wurtzite AlN with 8.33% Ca and 8.33% Si on the cation sublattice, (0001) growth plane, 0% biaxial strain, one quasi-random Al$_{40}$Ca$_4$Si$_4$N$_{48}$ simulation cell, free of domain walls by r2SCAN meta-GGA (remark: not checked against measurements) => piezoelectric constant e$_{33}$ 1.46 C/m², piezoelectric constant e$_{31}$ -0.51 C/m², piezoelectric constant e$_{15}$ -0.35 C/m², clamped-film piezoelectric coefficient e$_{31}$,f -0.99 C/m²
wurtzite GaN doped with Sc (33.3% of all cation sites), with the dopants restricted to alternating c-planes, σ = 0, Ga$_{32}$Sc$_{16}$N$_{48}$ supercell, monodomain by DFT-LDA (remark: not checked against measurements) => piezoelectric constant e$_{33}$ 1.35 C/m², piezoelectric constant e$_{31}$ -0.45 C/m², piezoelectric constant e$_{15}$ -0.32 C/m², clamped-film piezoelectric coefficient e$_{31}$,f -1.10 C/m²
Pca2₁ Hf$_{0.5}$Zr$_{0.5}$O$_2$ with 12.5% Gd on cation sites, compensated by vacancies on 3.12% of O sites, film orientation (001), biaxial strain -2%, alloy model: one Hf$_{14}$Zr$_{14}$Gd$_4$O$_{62}$ SQS, domain state: single, tensor axes: 1 = long axis, 3 = P direction from the fluorite reference by GGA-PBEsol (remark: not checked against measurements) => piezoelectric constant e$_{33}$ -0.36 C/m², piezoelectric constant e$_{31}$ 0.23 C/m², piezoelectric constant e$_{32}$ -1.31 C/m², piezoelectric constant e$_{15}$ 0.35 C/m², piezoelectric constant e$_{24}$ 0.91 C/m²
wurtzite Al$_{0.75}$Sc$_{0.25}$N alloyed with La at 4.17% of the cation sites, fully relaxed, single Al$_{34}$Sc$_{12}$La$_2$N$_{48}$ SQS, single domain by HSE06 hybrid DFT (remark: not checked against measurements) => piezoelectric constant e$_{33}$ 2.07 C/m², piezoelectric constant e$_{31}$ -0.68 C/m², piezoelectric constant e$_{15}$ -0.36 C/m², clamped-film piezoelectric coefficient e$_{31}$,f -1.71 C/m²